| Crystal | Space group | Functional | Result | experiment |
|---|---|---|---|---|
| (10-13) hexagonal NpPt3 surface | P63/mmc, #194 | PBEsol | vacuum work function 4.18 eV | - |
| cubic ordered Na0.75Li0.25F | Pm-3m, #221 | r2SCAN | incompressibility 58 GPa | - |
| monoclinic Al2Si34C35O | Pm, #6 | r2SCAN | heat of formation -0.34 eV per atom | - |
| monoclinic Sr11P6O2 | C2, #5 | r2SCAN | heat of formation -1.59 eV per atom | - |
| Cu3Ti4TaO12 | P63/mcm | r2SCAN | magnetization M 0.00 μB/atom | - |
| tetragonal Cu2CdSiS4 | I-4, #82 | r²SCAN+rVV10 | volumetric mass density 4.34 g cm⁻³; signed distance to the hull of all other phases (positive above) 22 meV/atom; cohesive energy per atom 3.95 eV per atom | Cu2CdSiS4 (wurtz-stannite, Pmn21): density = 4.258 g/cm³ (300 K, X-ray) |
| tetragonal La4Cu2O5Se2 | P-4m2, #115 | r2SCAN | magnetization M 0.00 μB/atom | - |
| monoclinic Zn2Be3Si5N10 | Pc, #7 | DD-r²SCANH with spin-orbit coupling | theoretical band gap Eg 7.21 eV | - |
| rhombohedral ScAsO3 | R-3, #148 | r²SCAN+rVV10 | magnetization M 0.00 μB/atom | - |
| orthorhombic Cs2TeO4 | Pnma, #62 | r2SCAN | high-frequency dielectric constant ε∞ (r2SCAN) 2.74 | - |
| monoclinic Sr2Zr3N5 | P21/m, #11 | PBEsol | magnetization M 0.00 μB/atom | - |
| monoclinic La12CoNi9Ir2Al12 | Pm, #6 | r²SCAN+rVV10 | heat of formation -0.55 eV per atom | - |
| rhombohedral LaSiTe3 | R-3, #148 | HSE06 | theoretical band gap Eg 1.66 eV | - |
| (001) tetragonal CsRh6Al4Te2 surface | P4/mmm, #123 | r2SCAN | surface energy σ 0.24 J/m2 | - |
| rhombohedral Ag3InF6 | R3, #146 | HSE06 | theoretical band gap Eg 2.63 eV | - |
| orthorhombic Cd3BeO4 | Pnma, #62 | r2SCAN | incompressibility 114 GPa | - |
| monoclinic Cu12Hg5BeIn12S30 | Cm, #8 | r²SCANh | volumetric mass density 5.26 g cm⁻³; signed distance to the hull of all other phases (positive above) 20 meV/atom | - |
| trigonal MoSeS | P3m1, #156 | r²SCAN+rVV10 | average volume per atom 19.3 Å3/atom | - |
| (20-1) monoclinic V7Te10 surface | C2/m, #12 | r²SCAN+rVV10 | vacuum work function 5.00 eV | - |
| orthorhombic K2MoO(O2)F4 | Cmc21, #36 | HSE06 | theoretical min. direct gap 4.30 eV; theoretical energy gap including spin-orbit interaction 4.30 eV | - |
| orthorhombic RbTaMoSe2S2 | Pmm2, #25 | r²SCAN+rVV10 | volumetric mass density 5.80 g cm⁻³; signed distance to the hull of all other phases (positive above) -11 meV/atom; cohesive energy per atom 4.99 eV per atom | - |
| monoclinic LiAgAuTaO4 | P2/c, #13 | HSE06 | theoretical band gap Eg 2.46 eV | - |
| orthorhombic MgNi2O4 | Imma, #74 | r²SCAN+U | volumetric mass density 4.89 g cm⁻³; signed distance to the hull of all other phases (positive above) 13 meV/atom | - |
| triclinic Tl3BiO3 | P-1, #2 | HSE06 | theoretical band gap Eg 1.78 eV | - |